Computed values

formula & space group & case & method & calculated band gap [eV] & experimental value \\
\hline
ZrTaSi & P4/nmm & - & PBEsol+SOC & 0.00 & - \\
strontium carbonate (SrCO$_{3}$) & Imm2 & on the lattice of BaCO3 & B3PW91 & 5.98 & - \\
weberite-type La3TaO7 & Cmcm & -3% uniaxial strain along [010], other dimensions held & DFT-HSE06 & 4.87 & unstrained La3TaO7 (orthorhombic weberite, Cmcm): band gap 4.6 eV \\
Sr$_{2}$PdPtSn$_{6}$ & Amm2 & - & HISS & 0.00 & - \\
Sc$_{2}$Se$_{2}$S & Immm & - & DFT (LDA) & 0.29 & - \\
Ga$_{3}$NP$_{2}$ & P6$_{3}$mc & on the lattice of Al3NP2 & r2SCANh & 0.20 & - \\
I$_2$SeSn$_3$Te & Cm & - & DFT (LDA) & 0.68 & - \\
Co$_{2}$GaAl & Fm$\bar{3}$m & - & HISS & 0.00 & - \\